We ran r2SCAN with HSE06's shift on a-P$_{0.1}$Te$_{0.3}$Se$_{0.6}$ (remark: a learned potential made the glass) and found that its real part of the refractive index at 1550 nm is 3.629.
We ran r2SCAN+rVV10 on amorphous Ga20Ge16S50Se14 (remark: a learned potential made the glass) and found that its mass density ρ$_m$ is 3.398 g/cc, its Young's modulus is 27.3 GPa, its average coordination number is 2.90, its average bond length d$_{avg}$ is 2.295 Å and its formation energy per atom is -0.442 eV/atom.
We ran r2SCAN with HSE06's shift on a-Sn$_{0.71}$Ga$_{0.15}$In$_{0.14}$O$_{1.855}$ (remark: a learned potential made the glass) and found that its calculated Tauc gap is 2.29 eV and its real part of the refractive index at 633 nm is 2.066.
When amorphous Si71Al29 oxide is calculated with HSE06 (remark: a learned potential made the glass), the calculated bandgap with tail states is 5.94 eV.
We ran r²SCAN on a-SiO$_2$-MgO-Al$_2$O$_3$ (29.6 mol% MgO and 5.8 mol% Al$_2$O$_3$, balance SiO$_2$) (remark: a learned potential made the glass) and found that its static k value is 5.87.
When a-Se$_{55}$S$_{40}$As$_5$ is calculated with r2SCAN with HSE06's shift (remark: a learned potential made the glass), the real part of the refractive index at 1550 nm is 2.445.
We ran r2SCAN with HSE06's shift on a-Se$_{45}$Te$_{29}$Ge$_{26}$ (remark: a learned potential made the glass) and found that its real part of the refractive index at 1550 nm is 3.066.
We ran r2SCAN with HSE06's shift on a-ZrO$_2$-Bi$_2$O$_3$-TeO$_2$ (25.8 mol% Bi$_2$O$_3$ and 11.3 mol% TeO$_2$, balance ZrO$_2$) (remark: a learned potential made the glass) and found that its calculated Tauc gap is 3.71 eV and its real part of the refractive index at 633 nm is 2.256.